Computed values

[PBEsol] Al1 Co2 Ni1 (space group I4/mmm, tetragonal): enthalpy of formation = -0.25 eV/atom
[r²SCAN] MoS2, sheet, +1.6% biaxial strain in its plane: E_vac − E_CBM = 4.71 eV
[AM05] fluorite-type NiSi2: density of electronic states g(E) within roughly 0.2 eV on either side of the Fermi level = 0.296 states/eV per atom, mean Fermi speed = 6.508 10⁵ m/s
[PBE] Ca2 Nb1 O6 Ti1 (space group P4/mmm, tetragonal): atomic volume = 12.4 Å^3/atom
[r²SCAN] Ta1 W1 (space group Cmmm, orthorhombic), uniaxial [010] strain of -3%: lowest zone-centre optic mode frequency (negative when imaginary) = 134.6 1/cm
[PBEsol] Ge1 Ir1 Ru1 Si1 (space group P4mm, tetragonal), (001) in-plane biaxial strain of +1%: out-of-plane strain ε_⊥ for the (001) orientation = -1.137 %
[vdW-DF2] Pb3SnRu2O9 (space group P4/mmm) (remark: doubtful: it includes the strain energy of another functional's geometry): enthalpy of formation = -1.16 eV/atom
[PBE] ordered Ta0.4Nb0.6N (space group P-6m2, hexagonal), (0001)-plane biaxial strain: -2.25%, cell clamped out of plane (remark: without LO-TO splitting): ω_max(Γ) = 643 1/cm
[LDA] Ge1 O7 Sc2 Si1 (space group Cm, monoclinic), at the lattice parameters of In2GeSiO7: CBM effective mass = 2.19 m₀
[SevenNet-l3i5 (machine-learned potential)] Cs2Sn2Cl3Br3 (space group P4mm), +1.6% uniaxial strain along [100], other dimensions held: E_strain = 1.280 meV atom⁻¹, longitudinal stress in uniaxial tension (+) or compression (−) = 0.654 GPa
[MACE-MPA-0 (machine-learned potential)] ordered Mo0.75W0.25Si2 (space group Immm, orthorhombic): atomic volume = 13.6 Å^3/atom
[EAM (force field)] Co3 Fe2 Pt3 (space group P4mm, tetragonal): C44 = 99.25 GPa, ν_VRH = 0.373, longitudinal acoustic velocity (polycrystalline average) = 4.266 km s⁻¹, polycrystalline transverse sound velocity = 1.919 km s⁻¹, Debye temperature from elastic constants = 278.5 K